At the r2SCAN level, Snᵢ in 4H-carborundum in P6₃mc (most stable configuration on the diffusion path) (remark: depends on the cell's size; not checked against measurements) shows a V_rel (q = 0) of 25.2 Å3.

According to PBEsol, Cd_{Co} in FeSi-type cobalt monosilicide (remark: not checked against measurements) has a trace of the relaxation volume tensor of 11.6 Å3, a biaxial strain coefficient of the formation energy, (001) plane, tensile strain positive of -212 meV/% and a formation energy change per unit tensile strain under [100] uniaxial stress of -76 meV/%.

According to HSE06, Co_{Ga} in β-gallia in C2/m (minimum-energy configuration at every charge state) (remark: not checked against measurements) has a relaxation volume of the defect with charge +1, electron chemical potential at the VBM of -5.1 Å3 and a relaxation volume in charge state +1 with the Fermi level at the conduction band minimum of 2.3 Å3.

At the r2SCAN level, Sn_{Ni} in B2 nickel monoaluminide in Pm3̄m (remark: not checked against measurements) shows a trace of the relaxation volume tensor of 14.9 Å3, a biaxial strain coefficient of the formation energy, (001) plane, tensile strain positive of -118 meV/% and a formation energy change per unit tensile strain under [100] uniaxial stress of -36 meV/%.

According to DD-r2SCAN, the W_{In}–V_{In} center in monoclinic indium gallium zinc oxide in P2/m (no cation disorder, lowest-energy defect geometry at each charge) (remark: not checked against measurements) has a relaxation volume of the defect with charge +1, electron chemical potential at the VBM of 2.1 Å3 and a relaxation volume in charge state +1 with the Fermi level at the conduction band minimum of 5.8 Å3.

According to HSE06, Ta_{Si} in zinc-blende SiGe in F4̄3m (atomically ordered alloy, global-minimum geometry for each charge state q) (remark: not checked against measurements) has a V_rel (q = 0) of 11.0 Å3, a minimum dE_f/dε over defect orientations for biaxial tensile strain in the (001) plane, charge state 0 of -92 meV/%, a maximum dE_f/dε over defect orientations for biaxial tensile strain in the (001) plane, charge state 0 of -44 meV/%, a minimum ∂E_form/∂ε over orientations, uniaxial tension along [110] with lateral relaxation, charge state 0 of -44 meV/% and a highest slope of formation energy vs. tensile strain among defect orientations, uniaxial stress along [110], charge 0 of -21 meV/%.

According to HSE06, the F_{O}–V_{O} center in sapphire (aluminium oxide) (most stable configuration on the diffusion path) (remark: the pair may not be bound; a rival form or path lies close; not checked against measurements) has a relaxation volume of the defect with charge +3, electron chemical potential at the VBM of 6.7 Å3 and a relaxation volume in charge state +3 with the Fermi level at the conduction band minimum of 31.4 Å3.

According to r2SCAN, V_{Al} in L12 scandium trialuminide (remark: not checked against measurements) has a trace of the relaxation volume tensor of -0.7 Å3, a min. slope of formation energy vs. (001) in-plane biaxial tensile strain across orientational variants of the defect of -2 meV/%, a maximum dE_f/dε over defect orientations for biaxial tensile strain in the (001) plane of 24 meV/%, a strain derivative of the defect formation energy for uniaxial stress along [100] (tensile strain positive), minimum over defect orientations of -12 meV/% and a dE_f/dε for uniaxial stress ∥ [100] (ε > 0 in tension, max. over orientations) of 10 meV/%.

According to r2SCAN, interstitial F in diamond-cubic Ge in Fd-3m (in its lowest form at each charge) has a relaxation volume of the defect with charge -1, electron chemical potential at the VBM of 6.2 Å3, a relaxation volume in charge state -1 with the Fermi level at the conduction band minimum of -1.2 Å3, a change in formation energy per unit tensile biaxial strain in the (001) plane for charge state -1 with the Fermi level at the valence band maximum of -36 meV/% and a dE_f/dε (uniaxial stress ∥ [110], tensile ε > 0, q = -1, EF = E_VBM) of -18 meV/%.

According to r2SCAN, N on O's site in wurtzite ZnO in P63mc (in its lowest form at each charge) (remark: not checked against measurements) has a relaxation volume of the defect with charge -1, electron chemical potential at the VBM of 0.1 Å3, a relaxation volume in charge state -1 with the Fermi level at the conduction band minimum of -1.5 Å3, a change in formation energy per unit tensile biaxial strain in the (001) plane for charge state -1 with the Fermi level at the valence band maximum of 11 meV/% and a dE_f/dε (uniaxial stress ∥ [100], tensile ε > 0, q = -1, EF = E_VBM) of 3 meV/%.

According to HSE06, Co on Al's site in wurtzite AlN in P63mc (in its lowest form at each charge) (remark: not checked against measurements) has a relaxation volume of the defect with charge -1, electron chemical potential at the VBM of 4.2 Å3, a relaxation volume in charge state -1 with the Fermi level at the conduction band minimum of -2.7 Å3, a change in formation energy per unit tensile biaxial strain in the (001) plane for charge state -1 with the Fermi level at the valence band maximum of -188 meV/% and a dE_f/dε (uniaxial stress ∥ [100], tensile ε > 0, q = -1, EF = E_VBM) of -67 meV/%.

According to HSE06, Snᵢ in monoclinic zirconium oxide (most stable configuration on the diffusion path) (remark: not checked against measurements) has a relaxation volume of the defect with charge +4, electron chemical potential at the VBM of 17.7 Å3 and a relaxation volume in charge state +4 with the Fermi level at the conduction band minimum of 15.4 Å3.

According to r2SCAN, the Mn_{Mo}–V_{Mo} center in cubic molybdenum in Im3̄m (most stable configuration on the diffusion path) (remark: a rival form or path lies close; the same calculation in PBEsol missed its lab check) has a trace of the relaxation volume tensor of -7.1 Å3.

At the r2SCAN level, Pᵢ diffusion in tetragonal copper dialuminide in I4/mcm (highest TS for [001] diffusion, P coordination: 5 Al + 4 Cu) (remark: rough, from a coarse k-mesh) shows a trace of the relaxation volume tensor of 23.2 Å3.

At the r2SCAN level, Hᵢ in cubic metallic rhodium in Fm3̄m shows a relaxation volume V_rel calculated with a supercell of 216 lattice sites of 2.6 Å3, a distance from the point-defect atom to the closest rhodium atom of 1.94 angstrom and a Bader charge on the H point-defect atom of -0.10 e.

At the PBEsol level, Cuᵢ in zinc-blende aluminium arsenide in F4̄3m (most stable configuration on the diffusion path) (remark: not checked against measurements) shows a relaxation volume of the defect with charge +1, electron chemical potential at the VBM of 5.4 Å3 and a relaxation volume in charge state +1 with the Fermi level at the conduction band minimum of 1.7 Å3.

According to RPBE, Zn on W's site in W in Im-3m (remark: the same calculation in PBEsol missed its lab check) has a trace of the relaxation volume tensor of -1.4 Å3, a biaxial strain coefficient of the formation energy, (110) plane, tensile strain positive of 29 meV/% and a formation energy change per unit tensile strain under [100] uniaxial stress of 11 meV/%.

At the DD-r2SCAN level, the B_{Si}–C_{N} center in beta-trisilicon tetranitride (minimum-energy configuration at every charge state) (remark: not checked against measurements) shows a relaxation volume of the defect with charge +1, electron chemical potential at the VBM of -2.3 Å3 and a relaxation volume in charge state +1 with the Fermi level at the conduction band minimum of 0.0 Å3.

According to r2SCAN, Ruᵢ in monoclinic hafnium dioxide (minimum-energy configuration at every charge state) (remark: not checked against measurements) has a V_rel (q = 0) of 11.8 Å3, a formation energy sensitivity to equibiaxial tensile strain in the (001) plane for the defect with charge 0, ∂E_form/∂ε of -236 meV/% and a ∂E_form/∂ε for [100] uniaxial loading with free lateral relaxation, tensile strain positive, charge 0 of -185 meV/%.

At the RPBE level, one carbon atom captured by a single vacancy in cubic nickel in Fm3̄m (FM order, CN(C–Ni) = 6) (remark: rough, from a coarse k-mesh) shows a trace of the relaxation volume tensor of 3.5 Å3.

According to r2SCAN, the Zn_{Si}–V_{Si} center in diamond cubic elemental silicon in Fd3̄m (minimum-energy configuration at every charge state) has a relaxation volume of the defect with charge -1, electron chemical potential at the VBM of -24.2 Å3, a relaxation volume in charge state -1 with the Fermi level at the conduction band minimum of -21.3 Å3, a lower bound over defect orientations of the formation energy change per unit tensile biaxial strain in the (001) plane, charge -1, Fermi level at VBM of 176 meV/%, an upper bound over defect orientations of the formation energy change per unit tensile biaxial strain in the (001) plane, charge -1, Fermi level at VBM of 203 meV/%, a lowest slope of formation energy vs. tensile strain among defect orientations, uniaxial stress along [110], charge -1, Fermi level at the valence band maximum of 18 meV/% and a max ∂E_form/∂ε for [110] uniaxial stress, tension positive, maximum taken over orientations, charge state q = -1, εF = VBM of 148 meV/%.

According to HSE06, Li on Mg's site next to a vacancy of O in MgO in Fm-3m (in its lowest form at each charge) (remark: not checked against measurements) has a V_rel (q = 0) of 0.9 Å3.

At the RPBE level, Fe_{Ta} in WC-type tantalum mononitride (remark: not checked against measurements) shows a trace of the relaxation volume tensor of -2.8 Å3, a local moment of the impurity atom of 2.6 μB, a change in total magnetic moment due to the defect of 2.9 μB, a biaxial strain coefficient of the formation energy, (001) plane, tensile strain positive of 28 meV/% and a formation energy change per unit tensile strain under [100] uniaxial stress of 10 meV/%.

According to r2SCAN, the V_{La}–V_{O} center in hexagonal lanthanum(III) oxide in P3̄m1 (minimum-energy configuration at every charge state) (remark: the pair may not be bound; not checked against measurements) has a relaxation volume of the defect with charge -3, electron chemical potential at the VBM of 14.8 Å3, a relaxation volume in charge state -3 with the Fermi level at the conduction band minimum of 13.9 Å3, a change in formation energy per unit tensile biaxial strain in the (001) plane for charge state -3 with the Fermi level at the valence band maximum of -261 meV/%, a lowest slope of formation energy vs. tensile strain among defect orientations, uniaxial stress along [100], charge -3, Fermi level at the valence band maximum of -77 meV/% and a max ∂E_form/∂ε for [100] uniaxial stress, tension positive, maximum taken over orientations, charge state q = -3, εF = VBM of -33 meV/%.

At the r2SCAN level, As_{Ga} in CuAu-type InGaAs₂ (atomically ordered alloy, global-minimum geometry for each charge state q) (remark: not checked against measurements) shows a relaxation volume of the defect with charge +2, electron chemical potential at the VBM of 9.7 Å3, a relaxation volume in charge state +2 with the Fermi level at the conduction band minimum of 40.5 Å3, a change in formation energy per unit tensile biaxial strain in the (001) plane for charge state +2 with the Fermi level at the valence band maximum of -102 meV/% and a dE_f/dε under uniaxial stress ∥ [100] (tetragonal setting, tensile ε > 0, charge state +2, EF = E_VBM) of -50 meV/%.

According to r2SCAN (VASP), Pd_Au at the ISF on the (111) plane in cubic gold in Fm3̄m has a relaxation volume far from the fault of -2.8 Å3.

At the r2SCAN level, In_{Ru} in cubic ruthenium monoaluminide in Pm3̄m shows a relaxation volume V_rel calculated with a supercell of 216 lattice sites of 8.0 Å3, a distance from the point-defect atom to the closest aluminum atom of 2.77 angstrom and a Bader charge on the In point-defect atom of -0.30 e.

According to RPBE, Nb on Cu's site next to a vacancy of Cu in Cu in Fm-3m (in the lowest form on its migration path) (remark: a rival form or path lies close; the same calculation in PBEsol missed its lab check) has a trace of the relaxation volume tensor of 2.4 Å3.

At the r2SCAN level, Ga on Hf's site next to a vacancy of O in HfZrO4 in Pc (an ordered alloy, in its lowest form at each charge) (remark: not checked against measurements) shows a relaxation volume of the defect with charge +1, electron chemical potential at the VBM of -3.0 Å3, a relaxation volume in charge state +1 with the Fermi level at the conduction band minimum of -0.9 Å3, a change in formation energy per unit tensile biaxial strain in the (001) plane for charge state +1 with the Fermi level at the valence band maximum of 87 meV/% and a dE_f/dε (uniaxial stress ∥ [100], tensile ε > 0, q = +1, EF = E_VBM) of 21 meV/%.

At the HSE06 level, Bᵢ in argutite (germanium oxide) (most stable configuration on the diffusion path) (remark: not checked against measurements) shows a relaxation volume of the defect with charge +3, electron chemical potential at the VBM of 9.0 Å3 and a relaxation volume in charge state +3 with the Fermi level at the conduction band minimum of 34.3 Å3.

At the r2SCAN level, interstitial C next to interstitial C in C in Fd-3m (in its lowest form at each charge) shows a relaxation volume of the defect with charge -1, electron chemical potential at the VBM of 21.3 Å3, a relaxation volume in charge state -1 with the Fermi level at the conduction band minimum of 20.5 Å3, a lower bound over defect orientations of the formation energy change per unit tensile biaxial strain in the (001) plane, charge -1, Fermi level at VBM of -1312 meV/%, an upper bound over defect orientations of the formation energy change per unit tensile biaxial strain in the (001) plane, charge -1, Fermi level at VBM of -761 meV/%, a lowest slope of formation energy vs. tensile strain among defect orientations, uniaxial stress along [110], charge -1, Fermi level at the valence band maximum of -779 meV/% and a max ∂E_form/∂ε for [110] uniaxial stress, tension positive, maximum taken over orientations, charge state q = -1, εF = VBM of -254 meV/%.

At the r2SCAN level, Cᵢ in wurtzite beryllia (most stable configuration on the diffusion path) (remark: a rival form or path lies close; not checked against measurements) shows a relaxation volume of the defect with charge -2, electron chemical potential at the VBM of 20.0 Å3 and a relaxation volume in charge state -2 with the Fermi level at the conduction band minimum of 4.1 Å3.